Simulation summary

compound & case & functional & remark & energy of the transition state relative to the gas-phase reactant [eV] \\
\hline
elementary step HCOOH* ⟶ COOH* + H* on a Ru(0001) surface precovered with 2,4-dimethylpentadienyl (C7H11) at 1.3 nm⁻² & 1.59 nm² cell, dmpd: 2,4-dimethylpentadienyl & rev-vdW-DF2 & this method missed its lab check on clean surfaces' barriers; the saddle has no imaginary mode on a rigid slab; any barrier to entering the layer is left out & -0.53 \\
Ir(CH2CHCH2)(CO)3(a) → Ir(CH2CHCH2)(CO)2(a) + CO(a) on oxygen-precovered iridium (211) at 7.7 O nm⁻² & 1.82 nm² cell & RPBE//rev-vdW-DF2 & - & 1.01 \\
the reaction Mo(CH2CHCH2)Cp(CO)2* → MoCp(CO)2* + CH2CHCH2* on Mo(321) precovered with 10.8 H per nm² & 1.67 nm² cell & RPBE//rev-vdW-DF2 & the top lies below the separated reactants or products & 0.44 \\
the reaction CH3OH* → CH3O* + H* on Rh(111) precovered with 3.0 PF3 per nm² & 1.01 nm² cell & r2SCAN+rVV10//rev-vdW-DF2 & the same calculation in rev-vdW-DF2 missed its lab check on clean surfaces' barriers; any barrier to entering the layer is left out; the slab's lower magnetic state isn't used & 0.00 \\